DFT results

EtI adsorbed on bare W(110), adsorbed as the whole molecule, 0.88 per square nanometre; vdW-DF2 (remark: the same calculation in r2SCAN+rVV10 missed its lab check; at best metastable, as a reacted form is lower in r2SCAN+rVV10); E_ads (negative for stable adsorption) -0.75 eV
elementary step MoCl₄* + Zn* → MoCl₃* + ZnCl* on Mo(110); optB88-vdW//rev-vdW-DF2 (remark: this method puts whole depositions too far uphill); reaction energy with each species adsorbed separately 0.82 eV
gas-phase ion-pair formation e⁻ + TiCl2(OMe)2 → TiCl(OMe)2⁺ + Cl⁻ + e⁻; r²SCAN-D4//ωB97X-D3(BJ) (remark: not checked against measurements); thermochemical threshold E_th(0 K) 7.94 eV
the gas-phase dissociative ionization e⁻ + C6F14 → CF3CF2CF2CF2CF2CF2⁺ + F + 2 e⁻, parent molecule: perfluorohexane; B2GP-PLYP-D3(BJ)//ωB97X-D3(BJ) (remark: this method's mean absolute error is over its lab check's limit); thermochemical threshold E_th(0 K) 14.14 eV
Ru2Al3 [I4/mmm], randomly placed Ru atoms on Al sites, 12.0 per 100 lattice sites, or 20% of the Al sites; PBEsol (remark: a cell changed shape, which a film might not allow); minimum interatomic distance r_min for Al-Al pairs 2.59 angstrom; smallest separation between any aluminum atom and its nearest ruthenium neighbour 2.44 angstrom; minimum interatomic distance r_min for Ru-Ru pairs 2.41 angstrom
(0001) surface of LaF₃, reaction La(C2H5)* + F* + Zn(C2H5)2(g) → La(C2H5)2* + ZnF(C2H5)(g) at a top La atom (originally bonded to 9 F), 1.33 nm² slab cell; RPBE//r²SCAN+rVV10 (remark: not checked against measurements; a state may be metastable); reaction energy of ligand uptake 2.13 eV
surface decomposition of CH₃CH(CH₃)C(CH₃)CH₃* to CH₃C(CH₃)C(CH₃)CH₃* + H* on the Al termination of RuAl(100); optB88-vdW//rev-vdW-DF2 (remark: not checked against measurements); reaction energy with each species adsorbed separately 0.38 eV
interstitial fluorine in low-density amorphous InGaZnO₄ (5.24 g/cm³), site where it relaxes to a fluoride ion in the -1 charge state, d(F–Zn) = 2.21 Å, d(F–In) = 2.22, 2.63 Å, E_F = E_C, μ_F = ½E(F₂); HSE06 (remark: a learned potential made the glass; not checked against measurements; one site in one model); charged-state formation energy (q = -1) -3.48 eV
fcc thallium, r2SCAN-relaxed structure; LAK (remark: the lattice has imaginary phonons at 295 K in one or more functionals); product of bulk resistivity and electron mean free path, ρ₀λ, for constant mean free path 8.01 ×10⁻¹⁶ Ω m²
RP Sr₅Ti₄O₁₃, stress-free, space group Ccce, the ideal Ruddlesden-Popper cell's axes a ≤ b; LDA (remark: not checked against measurements; functionals disagree on whether it's polar; the soft mode is very sensitive to the pseudopotentials); ionic polarization calculated from formal charges 0.0 μC cm⁻²
amorphous ternary oxide containing indium and gallium in a mole ratio of 1 to 1, In atom (neighbours O at 2.05, 2.09, 2.12 and 2.17 Å; nearest metal Ga at 3.00 Å; 2.14 Å from the defect) with the most spin in its sphere at an O vacancy (charge +1; the missing O was bonded to 3 In and 1 Ga; nearest metals Ga at 2.1 Å, In at 2.1 Å, In at 2.3 Å, In at 2.5 Å and Ga at 3.3 Å); HSE06 on r²SCAN geometries (remark: a learned potential made the glass; this form is never the stable one in HSE06); s-channel spin population in the atom's projector augmented-wave sphere 0.084 electrons; α minus β p-electron population in the atom's PAW sphere 0.068 electrons; atomic d spin population ρ_d within the PAW radius 0.009 electrons
cubic Sc2O3 [Ia-3], Mg on Sc's site, charge -1, on the Sc site with 6 O at 2.12 Å, atom: O with 3 Sc at 2.05 to 2.13 Å and 1 Mg at 2.13 Å, 2.1 Å from the defect; HSE06 ΔSCF on r²SCAN geometries (remark: such values missed their lab check); O 1s core-level shift (CLS) referenced to the ideal bulk crystal -0.54 eV